Simulation summary

## Al(C₂H₅)₃ on the Al/Cu-terminated (101) facet of the θ phase of CuAl₂
rev-vdW-DF2 results
remark: some starts fell apart, so it may be short-lived
zero-point energy change on adsorption: 0.01 eV
net Bader charge on the adsorbate: -0.19 e
work function change on adsorption (one adsorbate per 1.41 nm²): -0.27 eV
highest harmonic wavenumber of the adsorbate: 2997 cm-1

## α-cristobalite SiO2(101) with 4.9 single silanols per nm², band of the bend of OH bonded to Si (the higher in wavenumber of 2 such; one mode per cell) at the reacting site after the step O-H* + SiMe3(OEt) → O-SiMe2(OEt)* + CH4, 1.6 nm² cell
r²SCAN+rVV10 results
remark: such values missed their lab check in r2SCAN+rVV10; the product may have lower forms
harmonic wavenumber: 1069 cm-1
harmonic wavenumber with D in place of H: 807 cm-1

## TaN (tantalum nitride) [Fm-3m, cubic], mode I cleavage on (111), cleaved between atomic layers 1.27 Å apart, one surface Ta-terminated and the other N-terminated
DFT-r2SCAN results
remark: in r2SCAN the structure is unstable, or nearly so, even before it's strained
traction (at a rigid opening of 0.15 Å): 19.2 GPa
traction (at a rigid opening of 0.3 Å): 32.1 GPa
traction (at a rigid opening of 0.45 Å): 39.8 GPa
traction (at a rigid opening of 0.6 Å): 42.6 GPa
traction (at a rigid opening of 0.8 Å): 40.3 GPa
traction (at a rigid opening of 1.05 Å): 32.4 GPa

## [Hg(C₁₀H₁₂N₂O₈)(H₂O)]²⁻ anion in water, distorted capped trigonal prismatic, singlet, ligand bound by 2 amine N and 4 carboxyl O; ligand, in any protonation state: ethylenediaminetetraacetate
B3LYP-D4/C-PCM with no outer waters results
O-H bond length of the most positive H: 0.970 Å
zero-point energy: 680.7 kJ/mol
coordination number of Hg: 7

## amorphous In-Ga-Zn oxide (In:Ga:Zn = 2:3:1), O atom (bonded to 1 In and 2 Ga; to 2 In and 2 Ga without the defect; 2.35 Å from the defect) at an O vacancy (charge +2; the missing O was bonded to 1 In and 2 Ga; nearest metals In at 1.9 Å, Ga at 2.5 Å, Ga at 2.6 Å, Ga at 3.0 Å and Ga at 3.3 Å)
LAK on r²SCAN geometries results
remark: such values missed their lab check; a learned potential made the glass
quadrupole coupling C_Q of ¹⁷O: 4.78 MHz

## an extra Mg atom in borosilicate glass with four B to 15 Si, charge +2, mean over cells
HSE06 on r²SCAN geometries results
remark: not checked against measurements; the glass is a bond-switching model
barrier to migrate 10 Å from its lowest site: 1.43 eV

## BN (boron nitride) [F-43m, cubic], nearest-neighbor C_N–Vac_N pair, charge +1, Cs symmetry, local vibrational mode: the only one, mainly a stretch of B-C
DFT-r2SCAN results
remark: may lie within the host's longitudinal optical band
harmonic wavenumber: 1351 cm-1
harmonic wavenumber (¹³C in place of ¹²C at the defect's C): 1330 cm-1
harmonic wavenumber (¹⁰B in place of ¹¹B at a B 1.49 Å from the defect's C): 1378 cm-1

## N on O's site near the interface of amorphous HfO2 on amorphous InGa3Zn2O8, 1.5 Å into the amorphous InGa3Zn2O8 from interface 1, at a site bonded to 2 Ga + 1 Hf
DFT-r2SCAN results
remark: one site in one model; a metastable level in HSE06; the glass itself may hold the carrier; includes a wider rearrangement of the stack; not converged with the cell's size; its depth differs with its charge; the same calculation in HSE06 missed its lab check
transition level above valence band of amorphous InGa3Zn2O8 (+4/+1): 1.65 eV

## La at the coincidence interface of Cu(111) with β-Si3N4(0001), one solute atom per 0.50 nm², matched at 9:1 surface cells, rotated by 0°, Si3N4 strained by -0.3% and -0.3%
DFT-r2SCAN results
remark: this method missed its lab check; an idealized interface, with no sites tried inside the Si3N4; the conductor would break within itself first; the fracture surfaces are metastable; includes a transfer of charge that parted faces wouldn't have
Rice-Wang change in the work of separation per solute atom (negative if embrittling) (solute on the Si3N4 fracture surface): -2.45 eV
change in the work of separation per area (solute on the Si3N4 fracture surface): -0.79 J/m²

## bare Ni(111), band of the Mo-Cl stretch of Cl bonded to Mo (one mode per cell) at the reacting site after the step MoO2Cl2 → MoO2Cl* + Cl*, 0.8 nm² cell
DFT-PBEsol results
remark: the product may have lower forms
mean length of the stretching bonds: 2.257 Å

## homogeneous gas-phase protolytic reaction between PtH₃F₃ and H₂ producing PtH₄F₂ and HF
r²SCAN-D4//ωB97X-D3(BJ) results
remark: the same calculation in ωB97M-V missed its lab check on transition metals' reaction enthalpies; a species has a lower, rearranged form; strong spin-orbit coupling is left out; a species is a high-lying triplet, not what would really form
reaction enthalpy at 298 K: -83.6 kJ/mol

## lone V ad-atom on Ta(110)
transition-state theory on r²SCAN+rVV10 results
remark: this method missed its lab check on barriers
rate per path of hopping in the easiest direction (25 °C): 5.1e+07 s⁻¹
rate per path of hopping in the easiest direction (100 °C): 4.3e+08 s⁻¹
rate per path of hopping in the easiest direction (250 °C): 4.9e+09 s⁻¹
rate per path of hopping in the easiest direction (400 °C): 1.9e+10 s⁻¹